| Formula | System | Functional | Remark | Energy of the transition state less that on the clean surface, both relative to the gas [eV] |
|---|---|---|---|---|
| reaction Ru(cymene)(chd)* → Ru(cyclo[CH2CHCHCHCHCH])(cymene)* + H* on Ru(0001) precovered with 7.5 O per nm² | 1.59 nm² cell, chd: 1,3-cyclohexadiene, cymene: p-cymene | rev-vdW-DF2 | this method missed its lab check on clean surfaces' barriers; it binds differently on the clean surface | 0.31 |
| O transfer to the surface (WO₂Cl₂* → WOCl₂* + O*) on the Si-terminated (112) slab of tetragonal WSi₂ with a preadsorbed W layer of 18.5 atoms nm⁻² | 1.24 nm² surface supercell | r2SCAN+rVV10//rev-vdW-DF2 | the same calculation in rev-vdW-DF2 missed its lab check on clean surfaces' barriers; the barrier may be too high, as the path starts above the reactants' lowest state; the surface itself rearranges; the layer is metastable; only an estimate, as no saddle converged; the clean surface's value is doubtful; further bonds break past the saddle | -5.26 |
| CH₃CH(CH₃)OH* → CH₃CH(CH₃)O* + H* on Cp-precovered Mo(110) (2.3 Cp/nm²) | 1.75 nm² surface supercell | optB88-vdW//rev-vdW-DF2 | the same calculation in rev-vdW-DF2 missed its lab check on clean surfaces' barriers; the clean surface's cell may differ in width | 0.13 |
| reaction Ni(CH2CHCH2)(Cp)* → Ni(Cp)* + CH2CHCH2* on Ni-terminated δ-Ni2Si(100) (axes b < a < c) precovered with 2.9 N(CH3)2 per nm² | 1.05 nm² surface supercell | RPBE//rev-vdW-DF2 | the surface itself rearranges; the layer rearranges into a higher form than its reference, and a lower one may exist; it binds differently on the clean surface; the clean surface's value is doubtful | 3.44 |
| elementary step SiH₄(ads) + Cl(ads) → SiH₃(ads) + HCl(ads) on Si-terminated NiSi₂(111) at a precoverage of 9.5 Cl nm⁻² | 1.15 nm² surface supercell | RPBE//rev-vdW-DF2 | the barrier may be too high, as the path starts above the reactants' lowest state; the surface itself rearranges; the layer rearranges into a higher form than its reference, and a lower one may exist; the clean surface's value is doubtful; it binds differently on the clean surface | 3.75 |
| dissociation of adsorbed Si₃H₈ into adsorbed SiH₃SiHSiH₃ and H on the F-covered, Si-terminated Mo₃Si(110) surface (14.8 F nm⁻²) | 1.35 nm² surface supercell | optB88-vdW//rev-vdW-DF2 | the same calculation in rev-vdW-DF2 missed its lab check on clean surfaces' barriers; the surface itself rearranges; counts from the reactant's rearranged layer; may include a further rebuilding of the surface; it binds differently on the clean surface | 2.21 |
| reaction Al(CH3)3* → Al(CH3)2* + CH3* on Al-terminated θ-CuAl2(001) precovered with 3.8 (Cp) per nm² | 1.83 nm² surface supercell | RPBE//rev-vdW-DF2 | the barrier may be far too high, as the path may not begin at the reactant's lowest pose; the surface itself rearranges; the layer rearranges into a higher form than its reference, and a lower one may exist; the search may have missed a lower arrangement of the layer; it binds differently on the clean surface; the clean surface's cell may differ in width | 2.16 |
| SiH₃CH₃* → CH₃* + SiH₃* on I-precovered, Si-terminated TaSi₂(101̄2) (6.5 I/nm²) | 1.53 nm² surface supercell | optB88-vdW//rev-vdW-DF2 | the same calculation in rev-vdW-DF2 missed its lab check on clean surfaces' barriers; the barrier may be far too high, as the path may not begin at the reactant's lowest pose; the surface itself rearranges; the search may have missed a lower arrangement of the layer; only an estimate, as no saddle converged; the clean surface's value is doubtful | 1.37 |
| the reaction AlH3(N(CH3)3)* → AlH3* + N(CH3)3* on Rh(111) precovered with 1.9 acac per nm² | 1.57 nm² cell, acac: acetylacetonate | r2SCAN+rVV10//rev-vdW-DF2 | the same calculation in rev-vdW-DF2 missed its lab check on clean surfaces' barriers; the barrier may be too high, as the path starts above the reactants' lowest state; the clean surface was searched harder than the layer; only an estimate, as no saddle converged; the slab's lower magnetic state isn't used; the clean surface's cell may differ in width | 1.15 |
| H₂O₂(ad) → 2 OH(ad) on Ir(111) (CO precoverage: 7.8 nm⁻²) | 1.03 nm² surface supercell | rev-vdW-DF2 | this method missed its lab check on clean surfaces' barriers; the layer rearranges into a higher form than its reference, and a lower one may exist; it binds differently on the clean surface | 0.27 |
| decomposition of adsorbed TiBr₄ to adsorbed TiBr₃ and adsorbed Br on silicon-terminated C54 TiSi₂(111) with 5.9 preadsorbed iodine atoms per square nanometer | 1.36 nm² surface supercell | r2SCAN+rVV10//rev-vdW-DF2 | the same calculation in rev-vdW-DF2 missed its lab check on clean surfaces' barriers; the layer has a lower arrangement that the search missed; the layer rearranges into a higher form than its reference, and a lower one may exist; only an estimate, as no saddle converged; it binds differently on the clean surface | 0.51 |
| reaction NiCl2* + Si* → NiCl* + SiCl* on Ni/Si-terminated NiSi(111) precovered with 2.6 Si per nm² | 1.16 nm² surface supercell | RPBE//rev-vdW-DF2 | - | 1.28 |
| MoCl₅* → MoCl₄* + Cl* step on Si-terminated t-MoSi₂(112) at a CH₃ precoverage of 6.5 nm⁻² | 1.24 nm² surface supercell | r2SCAN+rVV10//rev-vdW-DF2 | the same calculation in rev-vdW-DF2 missed its lab check on clean surfaces' barriers; the layer has a lower arrangement that the search missed; the surface itself rearranges; may include a further rebuilding of the surface; it binds differently on the clean surface | 2.71 |